formula  symmetry  case  method  remark  result
HfPtSi2  Pmn21  (010) surface, 5.7 Å film  DFT-LDA  doubtful: it includes the strain energy of another functional's geometry  γ_surf 1.86 J/m²
Ruddlesden-Popper Ba2O4Sn  -  substitutional Br impurity at the O site (next to 1 Sn), 1 in 20  r2SCAN+D3(BJ)  doubtful: it includes the strain energy of another functional's geometry  ΔE_sub 3.82 eV